Calculated properties

compound  symmetry  method  C13 [GPa]  C33 [GPa]  C44 [GPa]  Poisson's ratio (Voigt–Reuss–Hill average)  longitudinal acoustic velocity (polycrystalline average) [km/s]  transverse elastic wave velocity in the polycrystal [km/s]
MoPd3  No. 139  GGA-PBEsol  192.0  342.5  140.4  0.312  5.680  2.967